Computed values

With DFT-r2SCAN, we obtain for hexagonal DyPdZn in P$\bar{6}$2m a density of states at the Fermi level of 0.69 per eV per atom.